{"compound": "Mo2V2STe7", "space_group": "P3m1, trigonal", "system": "Ta replacing vanadium (6-fold site), site fraction 1/6", "method": "HSE06 hybrid DFT", "density of electronic states g(E) within roughly 0.4 eV on either side of the Fermi level [states/eV per atom]": 0.265, "spin polarization near the Fermi level [%]": 12.61, "total magnetic moment per cell [Bohr magnetons]": 6.706, "max. atomic spin moment ms [Bohr magnetons]": 1.855}